DFT results

Compound, System, Method, Remark, Result
Mo1 S2, "S PKA, 2H polytype, bonded to 3 Mo, 150-atom cell at 0 K, at r2SCAN+rVV10's lattice, kicked along [-0.11 -0.89 1 -0.55], 104° from pointing at a bonded neighbour, on a line that passes 1.1 Å from the S atom 4.7 Å ahead, one trajectory after a recoil of 14.3 eV", HSE06 on r2SCAN geometries, not checked against measurements, stored defect energy after relaxation 6.65 eV
Ge at an Ta site in a-TaB2, mean over sites, PBEsol on r2SCAN geometries, not checked against measurements; a learned potential made the glass; only 2 sites gave a value; sites were chosen for an easy hop of the host's atom, "dopant–vacancy pair binding energy, adjacent Ta vacancy, positive if attractive 0.46 eV"